* TaC (space group Fm3̄m), Al solute, chemical-potential range limited by precipitation of the pure elements or by vacancies forming spontaneously, without other compounds as competing phases: PBEsol on r2SCAN geometries (remark: not checked against measurements) Q_int (equilibrium, Ta-rich, from the most stable site) 9.92 eV, Q_int (equilibrium, C-rich, from the most stable site) 10.35 eV